Computed values

With DFT-HSE06, we obtain for the (100) surface plane of La2 O5 Re1 (I4/m) (8.9 Å thin film) an electron affinity of 1.59 eV.

Calculations on a neutral rhodium-on-platinum antisite in Mg5 Pt1 Rh2 (Pbam) (cell size N_atoms = 32) with MS-B86bl yield an average DOS within approximately ±0.4 eV of the Fermi level of 0.379 states/eV per atom.

With DFT-PBEsol, we obtain for Co1 Pt2 Rh1 (R-3m) (remark: without LO-TO splitting) a highest Γ-point phonon frequency of 259 cm⁻¹.

With DFT-r2SCAN, we obtain for the (11-20) surface of CsCdTlCl6 (P312) (10.2 Å film) an ionization potential of 7.52 eV.

Calculations on a neutral arsenic-site vacancy (site 3 of 3) in Al2 As3 Ga4 Sb3 (P3m1) (relative to the pure elements, supercell of 36 atoms) with DFT-PBEsol yield a formation enthalpy of 3.57 eV.

Calculations on Ge1 Ir1 P1 (Pmn21) with DFT-HSE06 yield a formation energy of -0.64 eV per atom.

Calculations on Si substituting for C (site 4 of 4) in Ta7VC8 (P-1) (1 in 16) with r²SCAN+SOC yield an average DOS within approximately ±0.4 eV of the Fermi level of 0.323 states/eV per atom.

With DFT-r2SCAN, we obtain for Ca substituting for Ti in C54 TiSi2 (Fddd) (1 in 12) an average DOS within approximately ±0.4 eV of the Fermi level of 0.385 states/eV per atom.

With DFT-r2SCAN, we obtain for P substituting for S (8-fold site) in Rb6HgS4 (P63mc) (1 in 16) a net spin magnetization integrated over the cell of 1 μB and a largest single-site spin moment (m_max) of 0.497 μB.

With DFT-HSE06, we obtain for Ag2 Zr1 (I4/mmm) (remark: doubtful: it includes the strain energy of another functional's geometry) a formation energy of -0.02 eV per atom.

With optPBE-vdW, we obtain for the (11-20) surface plane of Ge1 Pt1 Zr1 (P63mc) (6.4 Å thin film) a work function Φ of 4.50 eV.

Calculations on the (001) surface plane of Cl4 Cs2 Mg1 (I4/mmm) (8.4 Å thin film) with rev-vdW-DF2 yield an ionization potential of 5.81 eV.

Calculations on a neutral iodine-site vacancy in I1 Mo3 S3 (R-3) (relative to the pure elements, supercell of 28 atoms) with vdW-DF-C09 (remark: doubtful: it includes the strain energy of another functional's geometry) yield a formation enthalpy of 3.74 eV.

Calculations on Hf1 S2 Se4 Sn1 Zr1 (Cm) with r²SCAN+D3(BJ) yield an average volume per atom of 24.6 Å³ per atom.

Calculations on Mo1 Ni2 Si3 (R3m) with DFT-r2SCAN yield an average DOS within approximately ±0.2 eV of the Fermi level of 0.444 states/eV per atom.

With DFT-PBEsol, we obtain for Ir6 Mn1 Nb4 Ru1 (C2/m) (remark: doubtful: it relaxed to a cell whose proportions differ from the given one's by over 8%) an average volume per atom of 14.7 Å³ per atom.